PBEsol ΔSCF on r²SCAN+rVV10 geometries gives a surface Ir atom (bonded to 9 Ir, and to Si of the adsorbate; 0.1 Å above the adsorbate-free surface's top heavy atom) beside intact adsorbed SiBr4 on bare Ir(111) (coverage 0.98 per nm²) (remark: its lab check passed, but had no case like this; at best metastable, as a reacted form is lower) a core-level Ir 4f7/2 binding energy (from the Fermi level, calibrated to one measured line) of 60.49 eV and a core-level Ir 4f7/2 binding-energy shift (relative to the substrate's own line) of -0.32 eV.
optB88-vdW//rev-vdW-DF2 predicts that the reaction Ti(N(CH3)2)2Cl2* → Ti(N(CH3)2)2Cl* + Cl* on Al-terminated Al3Ti(110) precovered with 2.9 CH3CH(CH2)CH3 per nm² (lateral cell area: 1.4 nm²) (remark: the same calculation in rev-vdW-DF2 missed its lab check on clean surfaces' barriers; the layer rearranges into a higher form than its reference, and a lower one may exist; the barrier may be too high, as the path starts above the reactants' lowest state; the search may have missed a lower arrangement of the layer) has an activation barrier from the adsorbed reactant of 0.68 eV.